DFT results

r²SCAN gives orthorhombic Sr4IrGa3 in Pmm2, #25 a zz component of the Ir electric-field-gradient tensor in its principal axis system of 16.9 ×10²¹ V/m², an Ir-site field-gradient asymmetry parameter of 0.87, a magnitude of the Ir quadrupole coupling constant of 334 MHz and a highest Ir NQR frequency of 187 MHz.

r²SCAN gives Sc8CoAu2 in C2/m a zz component of the Au electric-field-gradient tensor in its principal axis system of -20.3 ×10²¹ V/m² and an Au-site field-gradient asymmetry parameter of 0.50.

r²SCAN predicts that tetragonal TiTaRhPt in I-4m2, #119 has a zz component of the Ta electric-field-gradient tensor in its principal axis system of 4.32 ×10²¹ V/m².

r2SCAN+rVV10 predicts that trigonal FrAu3S2 in P-3m1, #164 has a zz component of the Au electric-field-gradient tensor in its principal axis system of -48.5 ×10²¹ V/m², an Au-site field-gradient asymmetry parameter of 0.14, a magnitude of the Au quadrupole coupling constant of 642 MHz and a highest Au NQR frequency of 322 MHz.

r²SCAN predicts that Hf4Rh5Pt in C2/m has a zz component of the Pt electric-field-gradient tensor in its principal axis system of -21.6 ×10²¹ V/m² and a Pt-site field-gradient asymmetry parameter of 0.75.

r²SCAN predicts that monoclinic Y2IrSn2 in C2/m, #12 has a zz component of the Ir electric-field-gradient tensor in its principal axis system of 13.7 ×10²¹ V/m², an Ir-site field-gradient asymmetry parameter of 0.70, a magnitude of the Ir quadrupole coupling constant of 270 MHz and a highest Ir NQR frequency of 146 MHz.

r²SCAN predicts that Y2Pt3Ge in R-3m has a zz component of the Pt electric-field-gradient tensor in its principal axis system of 13.7 ×10²¹ V/m² and a Pt-site field-gradient asymmetry parameter of 0.71.

r²SCAN predicts that cubic Hf6Os7Al16 in Fm-3m, #225 has a zz component of the Hf electric-field-gradient tensor in its principal axis system of 24.0 ×10²¹ V/m², a magnitude of the Hf quadrupole coupling constant of 1956 MHz and a highest Hf NQR frequency of 419 MHz.